Calculated properties

| Formula | Space group | Case | Theory | Result |
|---|---|---|---|---|
| TaRh2 | Immm | using the TaPd2 cell parameters | r2SCAN | transverse elastic wave velocity in the polycrystal 1.796 km/s; Debye temperature (elastic) 242.8 K |
| bismuth antimonate (BiSbO4) | I41/amd | using the BiVO4 cell parameters | LDA | hole effective mass mh* harmonically averaged over directions 0.661 mₑ |